| Formula | Space group | System | experiment | Theory | Result |
|---|---|---|---|---|---|
| L12 VRh₃ | - | - | a = 3.784 Å (γ′, Cu3Au type) | GGA-PBEsol | unit cell dimension a 3.755 angstrom |
| Ta₃MoVSe₁₀ | R3m, No. 160 | - | - | r2SCAN+rVV10 | unit cell dimension a 3.406 angstrom; lattice parameter c 96.67 angstrom |
| V₈Zn | I4/mmm, No. 139 | Mo_V defect (next to 12 V and 2 Zn), substitution level 1/24 | - | r²SCAN | unit cell dimension a 8.857 angstrom; lattice parameter c 3.079 angstrom; mean dopant-site bond length (CN = 14) 2.783 angstrom; ΔV_atom/V_atom 0.688 % |
| Ag₂HgI₄ | I4̄2m, No. 121 | - | Ag2HgI4 (α (tetragonal)): density = 6.02 g/cm³ | HSE | unit cell dimension a 6.605 angstrom; lattice parameter c 12.82 angstrom; mass density 5.487 g/cm³; mean NN distance 2.840 angstrom; shortest interatomic distance d_min 2.831 angstrom |
| Ca₅Ag | P4/mmm, No. 123 | - | - | r²SCAN | unit cell dimension a 3.813 angstrom; lattice parameter c 15.16 angstrom; mass density 2.322 g/cm³; mean NN distance 3.517 angstrom; shortest interatomic distance d_min 3.220 angstrom |
| Sc₄ZrCu | P4/mmm, No. 123 | - | - | r²SCAN | unit cell dimension a 3.206 angstrom; lattice parameter c 12.94 angstrom |
| Pd2Ge | P31m | In substituting for Ge (site 1 of 2), 1 in 9 | - | r²SCAN | unit cell dimension a 6.771 angstrom; lattice parameter c 3.472 angstrom; mean dopant-site bond length (CN = 9) 2.657 angstrom; ΔV_atom/V_atom 1.882 % |
| MoRu3Si2 | P4/mmm | Mn substituting for Ru (13-fold site), 1 in 12 | - | r²SCAN | unit cell dimension a 2.866 angstrom; lattice parameter c 9.454 angstrom; mean dopant-site bond length (CN = 13) 2.666 angstrom; ΔV_atom/V_atom -0.819 % |
| BaRh₃Ge₂ | P6/mmm, No. 191 | La_Ba defect, substitution level 1/6 | - | r²SCAN | unit cell dimension a 5.835 angstrom; lattice parameter c 3.693 angstrom; mean dopant-site bond length (CN = 20) 3.422 angstrom; ΔV_atom/V_atom -0.777 % |
| MgZn₅SSe₅ | Pm, No. 6 | - | - | HSE | unit cell dimension a 6.978 angstrom; b 4.019 angstrom; lattice parameter c 9.859 angstrom; mass density 4.673 g/cm³; mean NN distance 2.439 angstrom; β angle of the conventional unit cell 90.04 deg |
| Ba₃Ti₂S₇ | I4/mmm, No. 139 | - | - | r²SCAN | unit cell dimension a 4.796 angstrom; lattice parameter c 25.34 angstrom |
| Sr₂SiS₄ | P2₁/m, No. 11 | Bi_S defect (site 2 of 3), substitution level 1/16 | - | HSE | unit cell dimension a 6.669 angstrom; b 6.739 angstrom; lattice parameter c 8.346 angstrom; mean nearest-neighbor distance dNN of the dopant site 2.578 angstrom; ΔV_atom/V_atom 3.570 % |
| Sn3Si11C2 | P3m1 | Mg substituting for Sn (site 1 of 3), 1 in 9 | - | r²SCAN | unit cell dimension a 3.759 angstrom; lattice parameter c 25.76 angstrom; mean dopant-site bond length (CN = 4) 2.491 angstrom; ΔV_atom/V_atom -1.307 % |
| SrTa₂O₆ | Pnma, No. 62 | Re_Ta defect, substitution level 1/8 | - | HSE | unit cell dimension a 11.06 angstrom; b 7.619 angstrom; lattice parameter c 5.615 angstrom; mean dopant-site bond length (CN = 6) 1.957 angstrom; ΔV_atom/V_atom -0.321 % |
| YScAl₂N₄ | P2/m, No. 10 | Mg_Sc defect, substitution level 1/4 | - | r²SCAN | unit cell dimension a 5.352 angstrom; b 3.120 angstrom; lattice parameter c 5.380 angstrom; mean dopant-site bond length (CN = 6) 2.279 angstrom; ΔV_atom/V_atom -0.663 % |
| SrMnNiAs₂ | I4̄m2, No. 119 | Co_Mn defect, substitution level 1/5 | - | r²SCAN | unit cell dimension a 4.024 angstrom; mean dopant-site bond length (CN = 4) 2.316 angstrom; ΔV_atom/V_atom -1.603 % |